DFT results

Formula	Symmetry	Theory	Remark	Formation energy per atom [eV/atom]
monoclinic La4GeAsTe2	No. 10	mBEEF	doubtful: it includes the strain energy of another functional's geometry	-1.6
tetragonal Ni3Ba2Sb2O2	No. 139	DFT-PBEsol	-	-1.1
trigonal SnWS2Se2	No. 164	r2SCAN+rVV10	-	-0.4
Rb2NbI6	Fm-3m	DFT-PBEsol	-	-1.1
Sr3Ta2O8	R-3m	SevenNet-0 (machine-learned potential)	-	-3.0
rhombohedral LuNa3Cl6	No. 148	DFT-r2SCAN	-	-2.3
monoclinic In3CuAg4	No. 10	DFT-PBEsol	-	0.0
hexagonal Pt2BaSi	No. 194	DFT-r2SCAN	-	-0.9